{"compound": "the reaction Al(CH3)2(Cp)* → Al(CH3)2* + (Cp)* on Al/Co-terminated CoAl(110)", "method": "harmonic transition-state theory on r2SCAN+rVV10//rev-vdW-DF2", "remark": "the same calculation in rev-vdW-DF2 missed its lab check on barriers; a lower path, on which other bonds change too, may exist; the slab's lower magnetic state isn't used; further bonds break past the saddle", "log10 of the forward rate coefficient in s⁻¹ at 200 °C": 10.6, "log10 of the forward rate coefficient in s⁻¹ at 300 °C": 10.9, "log10 of the forward rate coefficient in s⁻¹ at 400 °C": 11.2, "lg(k_rev/s⁻¹) at 300 °C, site-normalised, unit coverages": 5.7, "base-10 logarithm of the reactive sticking coefficient at 300 °C": 0.0}
{"compound": "tetragonal KNbO3(001) film (space group P4mm) between two short-circuited SrO-terminated SrVO3(001) electrodes", "system": "monodomain ferroelectric of 17 cation planes with NbO2 terminations, cubic-perovskite-type SrVO3 epitaxially strained to it, atomically sharp interfaces", "method": "LDA on r2SCAN+rVV10 geometries", "remark": "the same calculation in r2SCAN+rVV10 missed its lab check; sensitive to the k-mesh; carriers spilled into the film in r2SCAN+rVV10, so barriers and fields reflect a pinned band edge, not the interface; includes any change in the interface's bonding", "electron barrier change ΔΦn upon polarization switching (away from the electrode minus toward it) [eV]": 0.12}
{"compound": "SiCl2N(C(CH3)(NCH3))(CH3) adsorbed on Ni/Si-terminated NiSi(010) (axes b < a < c)", "method": "rev-vdW-DF2", "shortest N–Si bond length between adsorbate and surface [Å]": 1.75, "shortest C–Si bond length between adsorbate and surface [Å]": 1.98, "shortest N–Ni bond length between adsorbate and surface [Å]": 2.17, "shortest Si–Ni bond length between adsorbate and surface [Å]": 2.22, "longest C–N bond in the adsorbed species [Å]": 1.54, "adsorbate C–C bond length [Å]": 1.53}
{"compound": "isolated neutral B–Pb atom pair", "system": "lowest-lying state found, measured from the free-atom dissociation limit", "method": "scalar-relativistic MP2", "remark": "not checked against measurements; lacks spin-orbit coupling, which matters here", "interaction energy at a separation of 1.4 Å [eV]": 8.555, "interaction energy at a separation of 1.5 Å [eV]": 4.619, "interaction energy at a separation of 1.6 Å [eV]": 2.015, "interaction energy at a separation of 1.8 Å [eV]": -0.713, "interaction energy at a separation of 2 Å [eV]": -2.019}
{"compound": "a shorted capacitor of wurtzite GaN (0001) between Ti-ended TiC(111) electrodes", "system": "8 cation planes thick, rock-salt TiC strained to fit the film, abrupt single-domain model", "method": "HSE06 band edges on the r2SCAN+rVV10 line-up", "remark": "this method missed its lab check; a band edge is near the Fermi level in r2SCAN+rVV10, so carriers may spill into the film; in GaN, electron barriers came out too high and hole barriers too low", "Schottky barrier for electrons ΦBn (P away from the contact) [eV]": 0.38, "electron Schottky barrier height with polarization pointing toward the interface [eV]": 1.31, "hole barrier height for polarization directed away from the interface [eV]": 2.87, "hole Schottky barrier height with polarization pointing toward the interface [eV]": 1.93}
{"compound": "the gas-phase dissociative ionization e⁻ + tBuSH → StBu + H⁺ + 2 e⁻", "system": "parent molecule: tert-butanethiol", "method": "r2SCAN-D4//ωB97X-D3(BJ)", "remark": "not checked against measurements", "0 K thermochemical threshold energy [eV]": 17.22}
{"compound": "OH-terminated amorphous TiO2 (4.1 OH nm⁻²)", "system": "HfCl4 adsorbed on a full inhibitor layer of butylphosphonic acid (bound by BuPO3H2 + OH* → PC4H10O3* + H2O; 3.4 per nm²), less one molecule per cell,, supercell area 1.46 nm², p_gas = 10 Pa", "method": "transition-state theory on rev-vdW-DF2//r2SCAN+rVV10", "remark": "not checked against measurements; a better pose may have been missed; one patch of a glass that a learned potential made; the reference layer relaxed to a lower form; with estimated vibrations", "log10(equilibrium coverage) of the molecularly adsorbed species at 250 °C, as a fraction of sites and with reactions neglected": -1.9}
{"compound": "layered perovskite Sr3Ti2O7 (Ruddlesden-Popper) with 1 La and 1 Na in place of Sr for every 2 formula units", "system": "space group P1, fully optimized lattice, most stable atomic arrangement found", "method": "r2SCAN+rVV10", "remark": "not checked against measurements", "normalised weight w_O at the valence band edge": 0.97, "Ti contribution to the conduction band minimum": 0.95}
{"compound": "a free-standing (101) film of 8 cation layers cut from polar orthorhombic (Pca21) ZrO2", "system": "polar axis c, with 1 × (F⁻ added on the positive face and O replaced by F on the negative face) per 37 Å² cell", "method": "r2SCAN+rVV10", "remark": "not checked against measurements; the k-mesh can miss a band edge", "E_vac − E_CBM(bulk) at the positive polar face [eV]": 2.51, "electron affinity E_vac − EC (bulk EC, surface with negative bound polarization charge) [eV]": 3.18}
{"compound": "bixbyite diindium trioxide", "space_group": "No. 206", "system": "beryllium incorporated on the indium sublattice, In site with C2 symmetry, -1 charge state, Be off-center, free-carrier scattering neglected", "method": "PBEsol (partly with r2SCAN force constants) + T-matrix and Boltzmann transport", "remark": "the same calculation in r2SCAN missed its lab check on dopants that give free carriers; the defect's scattering is probably a little low", "defect concentration giving ΔκL/κL,0 = −10% at 300 K [cm^-3]": 5.1e+19, "defect concentration giving ΔκL/κL,0 = −50% at 300 K [cm^-3]": 9.6e+20}
{"compound": "amorphous InGaZnO4 cooled from the melt at 270 K/ps", "system": "Zn atom (bonded to 6 O; 3.65 Å from the defect) at interstitial H (charge -1; as H on metal; nearest metals Zn at 1.7 Å, In at 1.9 Å, Zn at 2.6 Å, Ga at 2.8 Å and Ga at 3.0 Å)", "method": "LAK on r2SCAN geometries", "remark": "such values missed their lab check; a learned potential made the glass; usually not the lowest form at this charge", "C_Q(⁶⁷Zn) [MHz]": -23.7}
{"compound": "amorphous 2:1:1 indium-gallium-zinc oxide", "system": "O atom (neighbours Zn at 1.88 Å (which has 4 O), Zn at 1.89 Å (4 O), In at 2.09 Å (6 O)), sample 3, generated by quenching, no defect introduced, smeared by 1 eV, energy axis anchored to the peak position measured for ZnO", "method": "r2SCAN with half a core hole", "remark": "not checked against measurements; a learned potential made the glass", "peak absorption cross section at the oxygen K edge (1st peak out of 3) [Mb]": 0.82, "O K-edge absorption cross section at the 2nd of 3 peaks [Mb]": 1.10, "σ_peak (O K-edge XAS, peak 3 of 3) [Mb]": 1.14}
{"compound": "gas-phase reaction Si(CH3)3(OCH3) + Si(CH3)(OSiH3)3 → Si(CH3)4 + Si(OCH3)(OSiH3)3", "system": "second reactant: a molecular model of a methyl; surface modeled: a low-k organosilicate", "method": "PBE0-D3(BJ)//ωB97X-D3(BJ)", "remark": "not checked against measurements", "enthalpy of reaction at 298 K [kJ mol⁻¹]": -2.0}
{"compound": "inward hydrogen diffusion at Al3Ti(110) (Al-terminated)", "system": "without tunnelling corrections, from the most favourable site in the first 2.15 Å below the surface to the most favourable one 2.15–4.3 Å deep, 1.4 H atoms/nm²", "method": "rev-vdW-DF2 + harmonic transition-state theory", "remark": "not checked against measurements", "log₁₀ rate constant (s⁻¹) at 200 °C": 10.9, "log₁₀ rate constant (s⁻¹) at 300 °C": 11.2, "log₁₀ rate constant (s⁻¹) at 400 °C": 11.5}
{"compound": "AlN (aluminium nitride)", "system": "cadmium incorporated on the aluminum sublattice, -1 charge state, 1 × 10²⁰ defects per cm³, excluding phonon scattering by free carriers", "method": "r2SCAN + T-matrix and Boltzmann transport", "remark": "this method missed its lab check on dopants that give free carriers", "mean phonon-defect scattering rate τ⁻¹ at 2 THz from the mass perturbation VM alone [ns⁻¹]": 1.6, "mean phonon-defect scattering rate τ⁻¹ at 3 THz from the mass perturbation VM alone [ns⁻¹]": 13, "mean phonon-defect scattering rate τ⁻¹ at 4 THz from the mass perturbation VM alone [ns⁻¹]": 110, "mean phonon-defect scattering rate τ⁻¹ at 6 THz from the mass perturbation VM alone [ns⁻¹]": 160, "mean phonon-defect scattering rate τ⁻¹ at 8 THz from the mass perturbation VM alone [ns⁻¹]": 59, "mean phonon-defect scattering rate τ⁻¹ at 12 THz from the mass perturbation VM alone [ns⁻¹]": 68}
{"compound": "the gas-phase dissociative ionization e⁻ + Rh(SiH3)(CO)4 → Rh(SiH3)(CO)3 + CO⁺ + 2 e⁻", "method": "ωB97M-V//ωB97X-D3(BJ)", "remark": "not checked against measurements", "0 K thermochemical threshold energy [eV]": 14.88}